Formula, Space group, Case, Theory, Result
Rh4PtAl5(110) slab, #123, t_film = 8.3 Å, DFT (PBEsol), density of states within about 0.2 eV of the Fermi level 0.460 states/eV per atom
FeNi4Al(100) slab, #12, t_film = 15.2 Å, DFT (PBEsol), density of states within about 0.2 eV of the Fermi level 0.895 states/eV per atom; spin polarisation near the Fermi level -36.81 %; largest spin moment on one atom 2.584 μB